Computed values

## LiBa2CuAs2 in P-6m2
N12 results
formation energy: -0.72 eV per atom